NaMgH3 in Pnma; r2SCAN; modulus of rigidity: 31 GPa; modulus of elasticity in tension: 74 GPa
Hf2CS MAX phase in P63/mmc; r2SCAN; modulus of rigidity: 130 GPa; modulus of elasticity in tension: 316 GPa
Sm2MnTiO6 in #14; r²SCAN+U; modulus of rigidity: 77 GPa; modulus of elasticity in tension: 201 GPa
barium monoferrite (BaFe2S4); r2SCAN; modulus of rigidity: 17 GPa; modulus of elasticity in tension: 42 GPa
CaBe2Ge2-type LaNi2As2; r2SCAN; modulus of rigidity: 58 GPa; modulus of elasticity in tension: 151 GPa
Y3Ni4As4 in Immm; r2SCAN; modulus of rigidity: 66 GPa; modulus of elasticity in tension: 169 GPa
SrMg3Si4O12 in #5; r2SCAN; modulus of rigidity: 68 GPa; modulus of elasticity in tension: 170 GPa
zinc-blende ZnS in F-43m; r²SCAN+rVV10; modulus of rigidity: 35 GPa; modulus of elasticity in tension: 93 GPa [experimental value: shear modulus 32.3 GPa (sphalerite), Young's modulus 75 GPa (zincblende)]
Na4BaSb2 in #166; r²SCAN+rVV10; modulus of rigidity: 17 GPa; modulus of elasticity in tension: 42 GPa
LiScF4 in I41/a; r2SCAN; modulus of rigidity: 34 GPa; modulus of elasticity in tension: 91 GPa
FeRh7 in Fm-3m; r2SCAN; modulus of rigidity: 147 GPa; modulus of elasticity in tension: 371 GPa
Ca2Zn7Al in #115; PBEsol; modulus of rigidity: 23 GPa; modulus of elasticity in tension: 62 GPa
Ca3AsP2 in #189; r2SCAN; modulus of rigidity: 34 GPa; modulus of elasticity in tension: 84 GPa
Li2VF6 in #136; r²SCAN+U; modulus of rigidity: 34 GPa; modulus of elasticity in tension: 85 GPa
Cu3GeTe4 in I-42m; r²SCAN+rVV10; modulus of rigidity: 21.3 GPa; modulus of elasticity in tension: 57.2 GPa
Sr3B2N4 in #221; r2SCAN; modulus of rigidity: 38 GPa; modulus of elasticity in tension: 97 GPa